Simulation summary

[HSE06 on r2SCAN geometries] a-In–Ga–Zn–O with cation ratio In:Ga:Zn = 1:3:2, O atom (bonded to 2 Ga and 1 Zn at 1.84 to 1.90 Å), defect-free, melt-quenched sample 8 (remark: such values missed their lab check; a learned potential made the glass): ¹⁷O quadrupole coupling constant (C_Q) = 5.92 MHz
[HSE06 on r2SCAN geometries] amorphous In-Zn-O with In:Zn = 2:1, O atom (bonded to 3 In and 1 Zn; 3.57 Å from the defect) at interstitial H (charge -1; as a hydroxyl; nearest metals Zn at 2.5 Å, In at 2.6 Å, In at 2.6 Å, Zn at 2.7 Å and In at 2.9 Å) (remark: such values missed their lab check; a learned potential made the glass; it may ionize in a larger cell; metals trap two of the electrons, and in HSE06 such forms are almost never as stable as charge +1; includes a lasting rearrangement of the glass): ¹⁷O quadrupole coupling constant (C_Q) = 1.27 MHz
[LAK on r2SCAN geometries] amorphous In-Zn-O with In:Zn = 1:2, O atom (bonded to 4 Zn; 3.85 Å from the defect) at interstitial H (charge -1; as H on metal; nearest metals Zn at 1.8 Å, In at 2.0 Å, Zn at 2.8 Å, Zn at 3.0 Å and In at 3.0 Å) (remark: such values missed their lab check; a learned potential made the glass; usually not the lowest form at this charge; the sign means little, as η is near 1): ¹⁷O quadrupole coupling constant (C_Q) = 1.88 MHz
[HSE06 on r2SCAN geometries] amorphous In-Ga oxide (In:Ga = 1:5), O atom (bonded to 2 In and 1 Ga at 1.93 to 2.25 Å), defect-free, quenched sample 3 (remark: such values missed their lab check; a learned potential made the glass): ¹⁷O quadrupole coupling constant (C_Q) = -2.74 MHz
[r2SCAN] amorphous Ga-Zn oxide (Ga:Zn = 1:1), O atom (bonded to 1 Ga and 3 Zn; 3.96 Å from the defect) at an O vacancy (charge 0; the missing O was bonded to 2 Ga and 1 Zn; nearest metals Zn at 1.4 Å, Ga at 1.7 Å, Ga at 3.0 Å, Ga at 3.1 Å and Ga at 3.4 Å) (remark: such values missed their lab check; a learned potential made the glass): ¹⁷O quadrupole coupling constant (C_Q) = -2.54 MHz, electric field gradient asymmetry parameter = 0.62
[HSE06 on r2SCAN geometries] amorphous Ga-Zn-O with Ga:Zn = 2:1, O atom (bonded to 2 Ga and 1 Zn at 1.84 to 2.04 Å), defect-free, melt-quenched sample 7 (remark: such values missed their lab check; a learned potential made the glass): ¹⁷O quadrupole coupling constant (C_Q) = 5.45 MHz
[r2SCAN] a-In–Ga–Zn–O with cation ratio In:Ga:Zn = 3:2:1, O atom (bonded to 4 In; 3.33 Å from the defect) at an O vacancy (charge 0; the missing O was bonded to 3 In; nearest metals In at 1.9 Å, In at 1.9 Å, In at 2.5 Å, In at 3.0 Å and Ga at 3.4 Å) (remark: such values missed their lab check; a learned potential made the glass): ¹⁷O quadrupole coupling constant (C_Q) = -2.00 MHz, electric field gradient asymmetry parameter = 0.59
[LAK on r2SCAN geometries] amorphous In-Ga-Zn oxide (In:Ga:Zn = 2:3:1), O atom (bonded to 2 In, 1 Ga and 1 Zn; 3.68 Å from the defect) at an O vacancy (charge 0; the missing O was bonded to 1 In and 2 Ga; nearest metals In at 1.6 Å, Ga at 1.8 Å, Ga at 2.1 Å, In at 2.9 Å and In at 3.6 Å) (remark: such values missed their lab check; a learned potential made the glass): ¹⁷O quadrupole coupling constant (C_Q) = 3.20 MHz